DFT results

At the HSE06 level, a neutral lanthanum vacancy defect (site 1 of 2) in La$_2$Y$_3$LuO$_9$ (P3m1, #156) (45-atom supercell) shows a calculated widest band gap in the vicinity of the Fermi level of 4.712 eV, a calculated energy gap between occupied and unoccupied states of 0.235 eV, a net spin magnetization integrated over the cell of 3 μB and a maximum local spin moment of 0.602 μB.
According to HSE06, the neutral sodium self-interstitial in Na$_2$YAgI$_6$ (R3, #146) (30-atom supercell) has a calculated widest band gap in the vicinity of the Fermi level of 3.498 eV, a calculated energy gap between occupied and unoccupied states of 0.164 eV and a maximum local spin moment of 0.275 μB.
At the HSE06 level, the (110) surface of KF (Pm-3m) (6.7 Å film) shows a surface energy γ of 0.31 J/m^2.
At the r²SCAN+rVV10 level, gallium at the silicon position (6-fold site) in Sc$_2$ZrNi$_4$Si$_4$ (Immm, #71) (1/16 substitution) shows a density of states within about 0.4 eV of the Fermi energy of 0.499 states/eV per atom.
According to HSE06, a neutral Te vacancy (site 7 of 7) in W4STe7 (P3m1) (36-atom cell, from the pure elements) (remark: doubtful: it includes the strain energy of another functional's geometry) has a formation energy of 2.71 eV.
At the HSE06 level, Ti$_2$RuAu (110) (P4/mmm, #123) (film thickness 10.7 Å) (remark: doubtful) shows a density of states within about 0.2 eV of the Fermi energy of 0.643 states/eV per atom.
According to HSE06, La$_2$FeGe$_4$ (Amm2, #38) (remark: doubtful: it includes the strain energy of another functional's geometry) has an enthalpy of formation of -0.60 eV per atom.
At the PBEsol level, a neutral gallium vacancy defect in Ba$_3$Zn$_4$Ga$_2$ (C2/m, #12) (relative to the pure elements, supercell of 27 atoms) shows a formation energy of 1.00 eV.
At the LDA level, NbCo$_2$Ni (0001) (R$\bar{3}$m, #166) (film thickness 18.5 Å) (remark: doubtful) shows a workfunction of 4.82 eV.
According to PBEsol, the (100) surface of Ir2Zn2B (P4/mbm) (11.3 Å film) (remark: doubtful) has a density of states within about 0.2 eV of the Fermi energy of 0.424 states/eV per atom.
At the HSEsol level, BaSrCaRuO$_6$ (F$\bar{4}$3m, #216) (remark: not the ground state; doubtful: the cell and its end members may not have kept one structure) shows an enthalpy of mixing ΔH$_{mix}$ from the Fm$\bar{3}$m end members Ba$_2$CaRuO$_6$ and Sr$_2$CaRuO$_6$ of 3.052 meV/atom.
At the PBEsol level, CsMnInCl$_6$ (P312, #149) shows an enthalpy of formation of -1.38 eV per atom.